{"formula": "trigonal Na6O(CO3)2", "sg": "#147", "xc": "DFT (PBE)", "mean atomic volume [Å³/atom]": 14}
{"formula": "rhombohedral SnGeS2", "sg": "#160", "xc": "optB86b-vdW", "E_form [eV per atom]": -0.4}
{"formula": "orthorhombic K2Ti3F11", "sg": "#25", "xc": "r2SCAN+U", "mass per unit volume [g/cc]": 2.70}
{"formula": "rhombohedral lithium osmate", "sg": "#167", "xc": "r2SCAN meta-GGA", "largest altermagnetic band splitting [eV]": 0.28, "average AM spin splitting [eV]": 0.058, "energy of the lowest non-altermagnetic order relative to the lowest altermagnetic order [meV per magnetic atom]": 115.8}
{"formula": "rhombohedral La2Mg2Pd9Al6", "sg": "#166", "xc": "DFT (PBE)", "mean atomic volume [Å³/atom]": 18}
{"formula": "PbSnS2", "sg": "P4/mmm", "xc": "DFT (PBE)", "net magnetic moment μ [μB per atom]": 0.0}
{"formula": "cubic Ba2HfWO6", "sg": "#225", "xc": "r2SCAN meta-GGA", "mean atomic volume [Å³/atom]": 14}
{"formula": "monoclinic NaLa4NiO8", "sg": "#12", "case": "double counting: following, kelvin: 600", "xc": "PBEsol+DMFT at 600 K", "magnetic-ion share of the DOS at whichever edge of that gap has the smaller share [%]": 47}
{"formula": "rhombohedral Na3AuSe2", "sg": "#167", "xc": "r2SCAN+rVV10", "G-modulus [GPa]": 13.2, "Young's modulus [GPa]": 34}
{"formula": "rhombohedral Gd2Al3Si", "sg": "#166", "xc": "r2SCAN meta-GGA", "mean atomic volume [Å³/atom]": 20}
{"formula": "tetragonal LaBiOS2", "xc": "optB86b-vdW", "mean atomic volume [Å³/atom]": 23}
{"formula": "monoclinic AcSn2Br7", "sg": "#4", "xc": "r2SCAN+rVV10", "E_form [eV per atom]": -1.4}
{"formula": "tetragonal Pb2IBrF2", "sg": "#99", "xc": "r2SCAN+rVV10", "mass per unit volume [g/cc]": 7.62, "energy relative to the most stable decomposition products [meV atom⁻¹]": 5, "cohesive energy [eV per atom]": 3.60}
{"formula": "Ag3F8", "sg": "P-1", "xc": "r2SCAN meta-GGA", "mass per unit volume [g/cc]": 5.08, "energy relative to the most stable decomposition products [meV atom⁻¹]": 11, "cohesive energy [eV per atom]": 2.63}
{"formula": "triclinic FeTcF6", "sg": "#2", "xc": "r2SCAN+U", "mass per unit volume [g/cc]": 4.23, "energy relative to the most stable decomposition products [meV atom⁻¹]": -75}
{"formula": "monoclinic RbAuI3", "sg": "#12", "xc": "HSEsol", "net magnetic moment μ [μB per atom]": 0.0}
{"formula": "rhombohedral GaV2Cl7", "sg": "#148", "xc": "r2SCAN+rVV10", "mass per unit volume [g/cc]": 2.95, "energy relative to the most stable decomposition products [meV atom⁻¹]": 34, "cohesive energy [eV per atom]": 3.79}
{"formula": "monoclinic RbV2O5", "sg": "#9", "xc": "r2SCAN meta-GGA", "maximum magnetic moment on an individual atom [Bohr magnetons]": 0.62, "J_s [T]": 0.00, "magnetic energy difference ΔE = E_other − E_FM (lowest-energy other order) [meV per magnetic atom]": -8}
{"formula": "tetragonal EuCo2As2", "sg": "#139", "xc": "r2SCAN meta-GGA", "magnitude of the spin polarisation P at the Fermi energy [%]": 27, "magnetic energy difference ΔE = E_other − E_FM (lowest-energy other order) [meV per magnetic atom]": 13}
{"formula": "hexagonal WMnAl4", "sg": "#181", "xc": "r2SCAN meta-GGA", "mass per unit volume [g/cc]": 6.43, "cohesive energy [eV per atom]": 4.39, "DOS at the Fermi level [per eV per atom]": 0.39}
{"formula": "cubic TlCr2Te4", "sg": "#227", "xc": "r2SCAN meta-GGA", "mass per unit volume [g/cc]": 6.38, "energy relative to the most stable decomposition products [meV atom⁻¹]": 37, "cohesive energy [eV per atom]": 2.97, "DOS at the Fermi level [per eV per atom]": 0.21}
{"formula": "orthorhombic Cs2PbSn", "sg": "#59", "xc": "r2SCAN meta-GGA", "E_form [eV per atom]": -0.4}
{"formula": "orthorhombic Cs2CaThO4", "sg": "#58", "xc": "r2SCAN meta-GGA", "ion-clamped dielectric constant (r²SCAN)": 3.67}
{"formula": "rhombohedral K3Cu3P2", "sg": "#166", "xc": "DFT (PBE)", "mass per unit volume [g/cc]": 3.20, "energy relative to the most stable decomposition products [meV atom⁻¹]": -52, "cohesive energy [eV per atom]": 2.86}